DFT results

| Compound | Symmetry | Case | Functional | Remark | Result |
|---|---|---|---|---|---|
| bare α-MoO3(010) | - | ligand transfer O* + BBr3 → O-BBr2* + Br*, which hands Br to a top Mo atom (originally bonded to 6 O), 1.29 nm² cell | transition-state theory on rev-vdW-DF2//r2SCAN+rVV10 | not checked against measurements; a higher saddle may lie on the way; the saddle covers only a later part of the step; the slab may be too thin | log10 of the rate of passing over the activation barrier in s⁻¹ per available site, gas reactant at 1 Torr, 150 °C -3.1; log10 of the rate of passing over the activation barrier in s⁻¹ per available site, gas reactant at 1 Torr, 250 °C -2.5; log10 of the rate of passing over the activation barrier in s⁻¹ per available site, gas reactant at 1 Torr, 350 °C -2.1 |
| Si–N bond rupture upon HCl attack on the silicon nitride model compound Si(NH2)2F-NHSiH3 in aqueous media | - | associative mechanism, 3 additional explicit waters, preformed etchant complex at 1 mol/L | ωB97M-V/SMD//B3LYP-D4 | this method missed its lab check | ΔG(INT3, adduct) vs. separated reactants at 25 °C -63.9 kJ/mol; free energy ΔG at 25 °C of transition state 4 (formation of the Si-Cl bond) relative to the free reactants 6.5 kJ/mol; Gibbs free energy of the fourth intermediate (adduct) relative to the separated reactants at 25 °C -13.8 kJ/mol; Gibbs energy change from the separated reactants to the fifth transition state (Si–N bond rupture) at 25 °C 9.4 kJ/mol; ΔG_PC relative to isolated reactants (T = 25 °C) -37.4 kJ/mol |
| gas-phase dissociation SiCl(NMe2) → Si(NMe2) + Cl | - | - | CCSD(T)//ωB97X-D3(BJ) | not checked against measurements | BDE(0 K) 4.47 eV |
| pre-reaction complex for the gas-phase abstraction reaction RuCl4 + H → RuCl3 + HCl | - | spin-1/2 state | PBE0-D3(BJ)//ωB97X-D3(BJ) | not checked against measurements; a ground state's spin is unsure; spin-contaminated | H(298 K) − ΣH(free reactants, 298 K) -145.1 kJ/mol |
| amorphous SiO2 film surface with an areal OH density of 4.1/nm² | - | reaction [C5H13O2Si]* + Ru(dmbd)(CO)3 → [C5H13O2Si]Ru(dmbd)(CO)2* + CO (Ru(dmbd)(CO)3 = tricarbonyl(2,3-dimethylbutadiene)ruthenium) at a full inhibitor layer of trimethoxy(propyl)silane (bound by Si(nPr)(OMe)3 + H* → SiC5H13O2* + CH4O; 2.8 per nm²), 1.45 nm² supercell, gas pressure 10 Pa | transition-state theory on rev-vdW-DF2//r2SCAN+rVV10 | not checked against measurements; one patch of a glass that a learned potential made; the slab has a lower form; with estimated vibrations | activation energy for reaction out of the adsorbed state from the Arrhenius equation at 250 °C 2.09 eV; common logarithm of the forward reaction rate coefficient (per second, from the adsorbed state) at 250 °C -9.1; log10 of the rate constant of the reverse reaction in s⁻¹ at 250 °C 10.2; base-10 logarithm of the reactive sticking coefficient, 250 °C -23.3 |
| TiN(111) surface with a full O monolayer at bulk-continuation N sites, one in three O present as O-H | - | reaction Ru(tmm)(CO)3 → Ru(tmm)(CO)2* + CO (Ru(tmm)(CO)3 = tricarbonyl(trimethylenemethane)ruthenium) at a full inhibitor layer of trimethoxy(propyl)silane (bound by Si(nPr)(OMe)3 + H* → SiC5H13O2* + CH4O; 1.8 per nm²), 1.62 nm² supercell | optB88-vdW//r2SCAN+rVV10 | not checked against measurements | E(adsorbed products) − E(separated reactants) 1.42 eV |
| the gas-phase dissociative ionization e⁻ + SiH2FCl → SiH2Cl + F⁺ + 2 e⁻ | - | - | B2GP-PLYP-D3(BJ)//ωB97X-D3(BJ) | not checked against measurements | thermodynamic threshold (T = 0 K) 23.91 eV |
| Si-terminated fluorite CoSi2(100) with one adsorbed H atom per cell | - | 113 Å² surface cell | LAK + Boltzmann transport | the same calculation in r2SCAN missed its lab check on pure metals; the bare face reconstructs in this cell | complement of the specularity parameter, 1 - p (0 for specular scattering) 0.557; resistivity size-effect coefficient per surface, Δρ × t, thick-film limit 9.06 μΩ cm nm; diffuse surface scattering cross section per defect -9.4 Å²; Δ(ρt) relative to the clean surface, per defect per nm² -1.53 μΩ cm nm |
| NH2/NH-terminated β-Si3N4(0001) (6.0 and 6.0 nm⁻², respectively) | - | reaction N-H* + SiH2I2 → N-SiHI2* + H2 (first ligand exchange), 1.50 nm² supercell | transition-state theory on HSE06-D3(BJ)//r2SCAN+rVV10 with a CCSD(T) cluster correction | r2SCAN+rVV10 missed its lab check on barriers | log10 of the first-order rate constant in s⁻¹ for barrier crossing from the adsorbed state at 300 °C 0.1; log10 of the first-order rate constant in s⁻¹ for barrier crossing from the adsorbed state at 400 °C 2.0 |
| amorphous oxide with a metal composition of In:Ga:Zn = 2:1:1 | - | Ga atom (bonded to 5 O; to 4 O without the defect; 2.62 Å from the defect) at interstitial H (charge +1; as a hydroxyl; nearest metals In at 2.6 Å, Ga at 2.6 Å, In at 2.6 Å, Ga at 2.6 Å and In at 2.9 Å) | LAK on r2SCAN geometries | such values missed their lab check; a learned potential made the glass; includes a lasting rearrangement of the glass | nuclear quadrupole coupling constant C_Q of ⁷¹Ga 9.5 MHz |
| Si–N bond cleavage by H3PO4 at Si(OH)2-NH in the Si(OH)2NH(SiH2NH)2 ring (silicon nitride cluster model) in aqueous solution | - | 3 extra explicit H2O, [etchant] = 1 M, associative pathway | PBE0-D3(BJ)/SMD//B3LYP-D4 | this method missed its lab check; the change with temperature is unreliable; ωB97M-V's Si-N barriers are far below those from measured etch rates | lg(k/s⁻¹) per bond from Eyring theory at 80 °C and c(etchant) = 1 mol/L 7.0; lg(k/s⁻¹) per bond from Eyring theory at 160 °C and c(etchant) = 1 mol/L 6.0 |
| Sn–Te pair (neutral atoms, isolated) | - | lowest electronic state obtained, classical binary collision, repulsive part of the potential only, energy in the centre-of-mass frame | scalar-relativistic PBE0 | not checked against measurements | diffusion cross-section Q⁽¹⁾ at E = 100 eV 5.63 Å²; diffusion cross-section Q⁽¹⁾ at E = 300 eV 3.67 Å²; diffusion cross-section Q⁽¹⁾ at E = 1000 eV 2.10 Å²; diffusion cross-section Q⁽¹⁾ at E = 3000 eV 1.12 Å² |
| amorphous In-Ga-Zn oxide (In:Ga:Zn = 1:3:6) | - | Zn atom (bonded to 4 O; 3.15 Å from the defect) at interstitial H (charge -1; as H on metal; nearest metals Zn at 1.7 Å, In at 1.9 Å, Zn at 2.8 Å, Zn at 2.9 Å and Zn at 3.2 Å) | r2SCAN | not checked against measurements; a learned potential made the glass; usually not the lowest form at this charge; without the cell's charged background, about 0.2 eV higher per unit of positive charge; with the core hole its sign may differ | initial-state zinc 1s core-electron binding energy minus its mean value in the film without defects -0.24 eV; initial-state Zn 1s core-level shift (CLS) from the same atom's binding energy in the pristine structure -0.14 eV |
| polar orthorhombic (Pca21) HfO2 with Y on 12.5% of the cation sites and Nb on 12.5% of the cation sites | - | no applied stress, one quasirandom Hf24Y4Nb4O64 supercell, single-domain homogeneous reversal, Pbcm-mediated, O crossing from one side of the cation planes to the other | r2SCAN+rVV10 | not checked against measurements | polarization switching barrier 141.3 meV per formula unit; total energy change on polarization reversal with the dopant configuration frozen 0.8 meV per formula unit; spontaneous polarization P_s (half the switched charge along c) 67.5 μC/cm² |
| intermetallic CoAl | Pm-3m | free-standing [100] nanowire (d = 1.74 nm), 60-atom Al30Co30 repeat unit | RPBE on rescaled PBEsol geometries | this method missed its lab check on elements' work functions | work function 4.23 eV |
| the midpoint of the slip by 1/3[1-100] on (0001) in a random hcp Ru0.917Pt0.083 alloy | - | without segregation | r2SCAN | rough | out-of-plane expansion at the fault 0.10 Å |